Ga3As2P (Cmc21) was studied in HSE06+D3, where its calculated Eg (direct) equals 1.75 eV, its bandgap calculated with spin–orbit coupling (SOC) equals 1.66 eV, its density equals 5.09 g/cm³ and its E_hull (compound itself excluded from the hull) equals 15 meV/atom.

CuIn₃P₂Te₂ (No. 115) was studied in r2SCAN+rVV10, where its mean atomic volume equals 28 Å³ per atom.